{"compound": "amorphous SiO2 with 4.1 OH per nm², carrying the product of Ru(chd)(CO)3 → Ru(chd)(CO)2* + CO", "system": "reaction Ru(chd)(CO)2* + H2 → Ru(chd)(CO)(H2)* + CO (with the co-reactant's H-H bond parted), 1.45 nm² cell", "method": "ωB97M-V//r2SCAN+rVV10", "remark": "not checked against measurements; a higher saddle may lie on the way; one patch of a glass that a learned potential made; the precursor's own reaction is doubtful; the slab has a lower form", "activation barrier (from the adsorbed state) [eV]": 1.17, "transition-state energy (relative to the separated reactants) [eV]": 1.14, "largest barrier from a minimum on the path itself [eV]": 1.49}
{"compound": "otherwise H-terminated Si(110)", "system": "reaction SiH3CH3(g) → SiH2CH3* + H* (dissociative adsorption) at two bonded surface atoms (bare Si and bare Si), 1.25 nm² cell", "method": "r2SCAN+rVV10", "remark": "this method missed its lab check on barriers", "activation barrier (from the adsorbed state) [eV]": 0.36, "transition-state energy (relative to the separated reactants) [eV]": -0.15, "reverse barrier [eV]": 2.25, "overall barrier (largest rise from any state to a later one) [eV]": 0.36}